We ran DD-PBE0 on HSE06 geometries on a substitutional Fe impurity at the Al site in wurtzite aluminium nitride (charge -1, spin 2, about Cs symmetry, nucleus: Al with 4 N at 1.86 to 1.90 Å, 3.05 Å from the atom with the most spin) and found that its ²⁷Al CQ is -2.29 MHz and its integrated spin magnetization in the atom's Voronoi volume is 0.006 electrons.
When Ca on Al's site next to Si on Al's site in α-Al2O3 (space group R-3c) (charge +1, spin 1/2, about C1 symmetry, nucleus: Al with 6 O at 1.80 to 2.18 Å, 2.18 Å from the atom with the most spin) is calculated with r2SCAN on HSE06 geometries, the ²⁷Al CQ is -6.79 MHz and the integrated spin magnetization in the atom's Voronoi volume is -0.005 electrons.